Calculated properties

Crystal, Symmetry, Case, Theory, Result
high-pressure clinoenstatite (magnesium metasilicate), C2/c, "substitutional lead impurity at the silicon site (Pb(Si)), 1 out of 8", DFT (PBEsol), substitution energy E_sub 7.30 eV
cubic LiTaCoAl, F-43m, -, DFT-LDA, harmonic average of the effective mass of holes over crystal directions 0.437 mₑ